DFT results

monoclinic ZrO2, Mg_Zr, charge -2, C1 symmetry, atom: the defect's Mg, with 7 O as neighbours; r2SCAN; on-site force constant (stiffest axis, with all other atoms held): 8.71 eV/Å²; on-site force constant (middle axis, with all other atoms held): 7.01 eV/Å²; on-site force constant (softest axis, with all other atoms held): 5.92 eV/Å²
hydroxylated monoclinic HfO2 (-111) facet with 2.3 terminal OH and 2.3 μ-OH groups per nm², C atom (in C4H10O3P; bonded to 2 H and 2 C; one of 2 alike) of reacted BuPO3H2 (split into C4H10O3P (on Hf) and H (on O)), coverage 0.76 per nm²; HSE06 ΔSCF on r²SCAN+rVV10 geometries (remark: not checked against measurements; other products may be lower); core-level C 1s binding-energy shift (relative to C bonded to 2 H and 2 C in gaseous BuPO3H2, a mean over 2 such atoms): -0.26 eV
Ti (space group P63/mmc), Cr on Ti's site at the top of the slip by 1/3[-12-10] on (10-10); PBEsol on r²SCAN geometries (remark: not checked against measurements; this method finds another magnetic state); segregation energy (on the site nearest the fault plane, negative if bound): -0.051 eV
reactant complex of the gas-phase oxidative addition Ru(acac)2(CO) + HI → RuH(acac)2I(CO), singlet; acac: acetylacetonate; PBE0-D3(BJ)//ωB97X-D3(BJ) (remark: not checked against measurements); enthalpy at 298 K relative to the separated reactants: -45.6 kJ/mol
adsorbed CH2C(CH2)N on NiSi(111) (mixed Ni/Si termination, Ni precoverage 2.6 nm⁻²), 1.16 nm² cell; RPBE//rev-vdW-DF2 (remark: the same calculation in rev-vdW-DF2 missed its lab check on clean surfaces; the surface itself rearranges); change in adsorption energy from the clean surface (positive if weaker): 0.83 eV
SiH3Cl* → SiH3* + Cl* on Si-terminated IrSi(011) (b < a < c) with 19.1 Ir nm⁻² preadsorbed, 1.57 nm² cell; r²SCAN+rVV10//rev-vdW-DF2 (remark: the same calculation in rev-vdW-DF2 missed its lab check on clean surfaces' barriers; it may split as it lands; the path may rise further; only an estimate, as no saddle converged; a reactant or product has no intact minimum; further bonds break past the saddle); activation barrier from the adsorbed reactant: 0.21 eV
phosphosilicate glass with one P to eight Si (modelled as Si32P4O74), reaction P-O + CH3OH → P-OCH3 + H-O of one molecule with one P-O bond, lowest found in a search over such bonds; PBE0-D3(BJ) on r²SCAN+rVV10 geometries (remark: the same calculation in r2SCAN+rVV10 missed its lab check on reaction energies; the glass is a bond-switching model); reaction energy (from the free gas and the empty glass, negative if favourable): -0.81 eV
diamond (Fd-3m) with Al on 3.12% of the C sites (5.5×10²¹ cm⁻³), periodic array of neutral dopants, at the undoped r2SCAN lattice, no spin-orbit coupling; TASK on r²SCAN geometries (remark: the same calculation in HSE06 missed its lab check); calculated change in the band gap (undoped host with as many holes in jellium): 0.052 eV; optical effective mass (undoped host with as many holes in jellium): 0.500 m_e; unscreened plasma energy (undoped host with as many holes in jellium): 3.91 eV
initially clean Ru(10-10) after adsorption of 2.2 Cl atoms per nm², 0.92 nm² cell; r²SCAN+rVV10 (remark: its electronic state is in doubt; r2SCAN+rVV10's magnetism here may be an artefact; this method missed its lab check on level shifts); work function: 5.21 eV; change in work function from the unmodified surface: 0.34 eV
bare hexagonal-structure La2O3(0001) slab, band of the La-O stretch of O bonded to La and Mo (mixed with the Mo-O stretch of O bonded to three La and Mo; the higher in wavenumber of 2 such; one mode per cell) at the reacting site after the step MoO2Cl2 → MoO2Cl* + Cl*, 1.2 nm² cell; rev-vdW-DF2 (remark: such values missed their lab check in r2SCAN+rVV10; the product may have lower forms); harmonic wavenumber: 450 cm-1
the product complex of the gas-phase ligand exchange Nb(CH3)Cl4 + Al(CH3)3 → Nb(CH3)2Cl3 + Al(CH3)2Cl, singlet; PBE0-D3(BJ)//ωB97X-D3(BJ) (remark: not checked against measurements); enthalpy at 298 K relative to the separated reactants: -107.6 kJ/mol
tetragonal rutile SnO2, Cd_Sn, charge 0, spin 1, about D2h symmetry, nucleus: Sn with 6 O at 2.04 to 2.07 Å, 2.04 Å from the atom with the most spin, mean of 2 alike; r²SCAN on HSE06 geometries (remark: the isotropic part lacks core polarization); isotropic ¹¹⁹Sn hyperfine coupling a: 142 MHz; axial ¹¹⁹Sn hyperfine coupling b (A∥ = a + 2b): 0.66 MHz
BCl3 on the α-Al2O3(0001) facet, hydroxylated with 5.1 terminal and 5.1 bridging OH per nm², coverage 0.73 per nm², reacted: split into BCl2 (on O) and Cl (on Al), 1 B-Cl bond opened; RPBE-D3//r²SCAN+rVV10 (remark: not checked against measurements; other products may be lower); reactive adsorption energy from the gas (negative if exothermic): -1.93 eV
amorphous Ga-Zn-O with Ga:Zn = 1:2, O atom (bonded to 1 Ga and 3 Zn; 3.48 Å from the defect) at an O vacancy holding two H (charge +2; as one H on metal and a hydroxyl; the missing O was bonded to 1 Ga and 3 Zn; nearest metals Zn at 1.7 Å, Zn at 2.0 Å, Zn at 2.9 Å, Ga at 3.0 Å and Zn at 3.1 Å); HSE06 on r²SCAN geometries (remark: such values missed their lab check; a learned potential made the glass; includes a lasting rearrangement of the glass); quadrupole coupling C_Q of ¹⁷O: -3.05 MHz
clean iridium (111) surface, ordered monolayer of the phosphonic acid C2H7O3P (R-PO(OH)2 → RPO3H* + ½ H2, R = ethyl), 3.93 molecules per nm², 1 per cell; r²SCAN+rVV10 on rev-vdW-DF2 geometries (remark: not checked against measurements; a thicker slab probably binds a little more strongly); reaction energy per molecule (from the uncoated surface and the gas, negative if favourable): -1.67 eV
dimerized Si0.5Ge0.5(100) with OH at the Si end and H at the Ge end of each dimer, on alternating sides of the row, etch step (*Ge)2(*GeH)Si(OH) + HF(g) + HF(g) → (*Ge)2SiF(OH) + *GeH2 + HF(g) (HF breaking the Si-Ge dimer bond, with a second HF as the proton's relay), at the Si that starts bonded to O at 1.66, Ge at 2.39, Ge at 2.39 and Ge at 2.46 Å, whose 2.46 Å bond breaks, 1.22 nm² cell; r²SCAN+rVV10 (remark: one random arrangement of the alloy); length of the new Si-F bond in the product: 1.61 Å; length of the new Ge-H bond in the product: 1.53 Å
amorphous Ga-Zn oxide (Ga:Zn = 2:1), O atom (bonded to 2 Ga and 1 Zn; 2.20 Å from the defect) at interstitial H (charge -1; as a hydroxyl; nearest metals Ga at 2.5 Å, Ga at 2.5 Å, Ga at 2.6 Å, Ga at 3.0 Å and Ga at 3.1 Å); r2SCAN (remark: not checked against measurements; a learned potential made the glass; metals trap two of the electrons; includes a lasting rearrangement of the glass; without the cell's charged background, about 0.2 eV higher per unit of positive charge; with the core hole its sign may differ); initial-state O 1s binding-energy shift (relative to its element's mean in the defect-free film): -0.07 eV; initial-state O 1s binding-energy shift (relative to the same atom without the defect): 0.22 eV
SiMe3Cl adsorbed on fluorinated rutile GeO2(110), with 5.6 terminal F and 5.6 bridging F per nm², coverage 0.93 per nm², intact; r²SCAN+rVV10; deformation energy of the surface: 0.01 eV; deformation energy of the adsorbate: 0.01 eV; interaction energy of the deformed adsorbate and surface: -0.45 eV; nonlocal dispersion term of the adsorption energy: -0.30 eV
oxygen vacancy with H added, close to the interface between Al2O3 and In-terminated InP(001), 0.1 Å into the amorphous Al2O3 from interface 1, the upper cation-terminated (001) face of InP against Al2O3; r2SCAN (remark: one site in one model; includes a wider rearrangement of the stack; a lower structure may be missing; the passivant doesn't stay bonded at the defect; a nearby site is lower; a lower state of another sort isn't counted; not checked against measurements); binding energy (positive if bound) relative to a free H atom (Fermi level at the VBM of InP): 4.62 eV
the reaction SiH4* → SiH3* + H* on Si-terminated MnP-type RhSi(011) (axes b < a < c) precovered with 15.2 Si per nm², 1.58 nm² cell; r²SCAN+rVV10//rev-vdW-DF2 (remark: the same calculation in rev-vdW-DF2 missed its lab check on clean surfaces' barriers); activation barrier from the adsorbed reactant: 0.60 eV; reverse activation barrier from the separately adsorbed products: 1.71 eV; energy of the transition state relative to the gas-phase reactant: 0.33 eV
TiN (space group Fm-3m), A step (close-packed, with a square microfacet) on the Ti-ended (111) surface, unreconstructed, one layer high, from the vicinal (335) surface with terraces 9.5 Å wide, second lowest-energy edge termination in PBEsol at midway chemical potentials, whose least coordinated atom is Ti with 3 neighbours, with 0.33 more N atoms per period than the crystal and its terraces would have; LDA on rescaled PBEsol geometries (remark: the same calculation in r2SCAN+rVV10 missed its lab check; the unreconstructed terrace may be unstable against steps); step formation energy per period (chemical potentials midway between the pure elements' limits): -411 meV; step formation energy per length (chemical potentials midway between the pure elements' limits): -138.9 meV/Å; step formation energy per period (Ti-rich, at pure Ti's chemical potential): 315 meV; step formation energy per period (N-rich, at pure N's chemical potential): -1137 meV
amorphous In-Zn oxide (In:Zn = 1:2), O atom (bonded to 3 In and 1 Zn; 3.96 Å from the defect) at an O vacancy holding one H (charge -1; as H on metal; the missing O was bonded to 4 Zn; nearest metals Zn at 1.8 Å, Zn at 1.8 Å, Zn at 2.0 Å, Zn at 2.1 Å and Zn at 2.9 Å); r2SCAN (remark: such values missed their lab check; a learned potential made the glass; it may ionize in a larger cell; metals trap two of the electrons, and in HSE06 such forms are almost never as stable as charge +1); quadrupole coupling C_Q of ¹⁷O: -2.00 MHz; field-gradient asymmetry η: 0.73
gas-phase formation of In(CH3O)2(CH3) and CH4 from In(CH3O)(CH3)2 and CH3OH by protonolysis; ωB97X-D3(BJ); In-O distance (new bond in the first product): 1.98 Å; In-O Mayer bond order (new bond in the first product): 0.91; Hirshfeld charge on the In in the first product: 0.74 e; H-C distance (new bond in the second product): 1.10 Å; H-C Mayer bond order (new bond in the second product): 1.00
a-HfO2-coated a-SiO2, interstitial O (charge 0; 1.8 Å into the amorphous HfO2 from the interface; nearest its centre are O at 0.0 Å, Hf at 2.1 Å and Hf at 2.2 Å) in a stack; PBEsol on HSE06 geometries (remark: atoms' shifts narrowly missed their lab check; one small model of the interface; includes a wider rearrangement of the stack; atoms move off their sites); initial-state Hf 4f binding-energy shift caused by the defect (one atom 2.1 Å from the defect's centre): 0.21 eV; initial-state Hf 4f binding-energy shift caused by the defect (mean over 2 atoms 2.2 Å from the defect's centre): 0.07 eV; initial-state Hf 4f binding-energy shift caused by the defect (one atom 2.3 Å from the defect's centre): 0.08 eV; initial-state O 1s binding-energy shift caused by the defect (one atom 2.4 Å from the defect's centre): 0.04 eV; initial-state O 1s binding-energy shift caused by the defect (one atom 2.5 Å from the defect's centre): 0.18 eV; initial-state O 1s binding-energy shift caused by the defect (one atom 2.6 Å from the defect's centre): 0.52 eV